{"compound": "orthorhombic VCoNi2Si5", "space_group": "Imm2", "system": "(100) surface plane, t_film = 7.6 Å", "method": "HISS", "work function [eV]": 4.52}
{"compound": "tetragonal Nb3Si2", "space_group": "P4/mbm", "system": "(100) surface plane, t_film = 13.4 Å", "method": "r2SCAN-L", "work function [eV]": 4.18}